First-principles data

Calculations on C_i near the SiO2/4H-SiC(11-20) interface (amorphous SiO2 side of interface 1, depth 0.9 Å, bound to 1 C and 2 Si in the +2 charge state, 1 C and 2 Si in the -2 state) with hybrid DFT (HSE06) (remark: one site in one model; includes a wider rearrangement of the stack; this method missed its lab check; includes rebonding) yield a vertical transition level for charge +1 to 0 above the VBM of 4H-SiC of 1.79 eV, a relaxation energy after the vertical transition from charge +1 to 0 of 0.90 eV, a vertical transition level for charge 0 to +1 above the VBM of 4H-SiC of -0.03 eV, a relaxation energy after the vertical transition from charge 0 to +1 of 0.92 eV and a configuration coordinate displacement ΔQ for the +1/0 transition of 15.7 amu^½ Å.
Calculations on the gas-phase dissociation InCl2(dmp) → InCl2 + dmp (dmp: 3-dimethylaminopropyl) with r2SCAN-D4//ωB97X-D3(BJ) (remark: not checked against measurements) yield a BDE at 0 K of 3.24 eV.